DFT results

wurtsalt ZnZrN$_{2}$ / r2SCAN meta-GGA / magnetic moment: 0.00 Bohr magnetons per atom
SnSe (P6$_{3}$mc, no. 186) / r²SCAN+rVV10 / magnetic moment: 0.00 Bohr magnetons per atom
Li$_{4}$GeO$_{4}$ (Cmcm, no. 63) / r²SCAN+rVV10 / magnetic moment: 0.00 Bohr magnetons per atom
Sc$_{3}$Cr$_{3}$S$_{7}$ (R3, no. 146) / r2SCAN meta-GGA / magnetic moment: 0.90 Bohr magnetons per atom
TlNiCoSe2 (P4/nmm) / r2SCAN meta-GGA / magnetic moment: 0.27 Bohr magnetons per atom
YO(OH) (Pm, no. 6) / r²SCAN+rVV10 / magnetic moment: 0.00 Bohr magnetons per atom
Ti$_{2}$MoTe$_{2}$ (I4/mmm, no. 139) / r²SCAN+rVV10 / magnetic moment: 0.00 Bohr magnetons per atom
Dy3Pt5Al (P-62m) / DFT (PBE) (remark: 4f moments left out) / magnetic moment: 0.00 Bohr magnetons per atom
SrCuBi (P6$_{3}$/mmc, no. 194) / DFT (PBE) / magnetic moment: 0.00 Bohr magnetons per atom
LaNiIn4 (Cmcm) / DFT (PBE) / magnetic moment: 0.00 Bohr magnetons per atom
RbSr$_{2}$Tl (Fm-3m, no. 225) / r2SCAN meta-GGA / magnetic moment: 0.00 Bohr magnetons per atom
Sr$_{3}$Co$_{2}$RhO$_{9}$ (Cm, no. 8) / r²SCAN+U / magnetic moment: 0.00 Bohr magnetons per atom
NaCuCr$_{2}$Se$_{4}$ (R3m, no. 160) / r²SCAN+rVV10 (remark: the magnetic order is undecided) / magnetic moment: 0.00 Bohr magnetons per atom
Sr$_{3}$Bi$_{2}$Mn$_{2}$O$_{9}$ (Imm2, no. 44) / r2SCAN meta-GGA (remark: the magnetic order is undecided) / magnetic moment: 0.47 Bohr magnetons per atom
KCoO$_{2}$ (Cmcm, no. 63) / r²SCAN+rVV10 / magnetic moment: 0.00 Bohr magnetons per atom
BiMnO(AsO4) (P-1) / r²SCAN+rVV10 / magnetic moment: 0.00 Bohr magnetons per atom
Sc2TiCrC4 (Immm) / r2SCAN meta-GGA / magnetic moment: 0.00 Bohr magnetons per atom
Ca$_{2}$Rh$_{3}$As (R-3m, no. 166) / r²SCAN+rVV10 / magnetic moment: 0.00 Bohr magnetons per atom
Cs$_{2}$Ag$_{3}$ZrF$_{12}$ (R-3m, no. 166) / r2SCAN meta-GGA / magnetic moment: 0.17 Bohr magnetons per atom
LiMo$_{2}$O$_{5}$(AsO$_{4}$) (Pmmn, no. 59) / r²SCANh / magnetic moment: 0.00 Bohr magnetons per atom
MnMoO4·H2O (P-1) / r²SCAN+U+rVV10 / magnetic moment: 0.00 Bohr magnetons per atom
Na2Co5O10 (C2/m) / r²SCAN+U / magnetic moment: 0.00 Bohr magnetons per atom
BiZnPd$_{2}$O$_{6}$ (Cccm, no. 66) / r²SCAN+rVV10 / magnetic moment: 0.00 Bohr magnetons per atom
Zr$_{6}$FeGa$_{2}$ (P-62m, no. 189) / r2SCAN meta-GGA / magnetic moment: 0.00 Bohr magnetons per atom